Simulation summary

TiMoSi4 (space group P4/mmm) by PBEsol => computed band gap 0.00 eV
MgAg2GeS4 (space group I-42m) by r2SCAN => splitting between the lowest and next conduction bands at the conduction band minimum 1.93 eV, minimum VB1–VB2 splitting over states near the VBM 0.00 eV, smallest principal effective mass of holes 1.05 m₀, hole effective mass in the heaviest direction 1.50 m₀, energy separation between the VBM and the opposite-spin valence band edge 0.00 eV, vertical energy spacing from the valence band edge to the next band below 0.00 eV
Os4Ni2Sc3 (space group Cmcm) by r2SCAN (remark: the magnetic order is undecided) => maximum local magnetic moment 0.47 Bohr magnetons, spontaneous magnetization 0.04 T, modulus of the electron spin polarization P(E_F) 16 %, lowest energy among non-FM spin configurations, referenced to FM 0.0 meV per magnetic atom
wurtzite magnesium oxide (space group P63mc) by r²SCAN0 => computed smallest valence-to-conduction band separation at the same k-point 6.41 eV, calculated density 2.89 g/cm^3, E_hull (compound itself excluded from the hull) 128 meV/atom; vs experimental value: MgO (Fm-3m): band gap = 7.6 eV, density = 3.584 g/cm³ (X-ray diffraction)